Calculated properties

| Crystal | Symmetry | System | Method | Remark | Result |
|---|---|---|---|---|---|
| KLi4NbO5 | P-1, no. 2 | +3% equibiaxial strain in (001), other strain components zero | PET-OMAD-S+D3(BJ) (machine-learned potential) | - | energy relative to the unstrained cell 12.96 meV/atom; mean in-plane stress, positive in tension 6.253 GPa |
| Hf3S5Se | P3m1, no. 156 | - | DFT (PBE) | doubtful: it includes the strain energy of another functional's geometry | formation energy -1.54 eV/atom |